Formula	Space group	System	Functional	Remark	Result
ZnFe2Ti	P4/mmm	-	r²SCAN	doubtful	mass density 7.092 g/cm³; average nearest-neighbour interatomic distance 2.572 angstrom; a 3.112 angstrom; c-axis length 5.438 angstrom; average Zn-site bond length (14 nearest neighbors) 2.739 angstrom
AuYO2	P6_3/mmc	(0001) biaxial strain, ε = +1%	HSE06@PBE	-	theoretical bandgap 3.42 eV
Zr3HfSTe7	P3m1	pressurized to 1.5 GPa	MGGAC	-	density of states within about 0.4 eV of the Fermi energy 0.213 states/eV per atom
GaNi2Cr	P4/mmm	-	MACE-MPA-0 (machine-learned potential)	-	atomic volume 12.4 Å³/atom